hybrid DFT (HSE06) run on Al2TeS2 [I41md] finished: calculated smallest valence-to-conduction band separation at the same k-point = 3.63 eV
Quantum ESPRESSO (PBE, charged gate) run on H/Si2Ge2/H slab under 1% compressive strain at an electron density of 1.5×10¹³ cm⁻² finished: Stark-induced change in the band gap = -128 meV, voltage on the gate = 2.06 V, gate-stack CET = 1.67 nm
r2SCAN+rVV10 run on SrY4Pt4Au [Cmcm], (010) surface finished: surface energy = 0.53 J/m^2
DFT (r2SCAN) run on Ca2DySi3 [Pnma], (610) surface finished: E_vac − E_F = 3.51 eV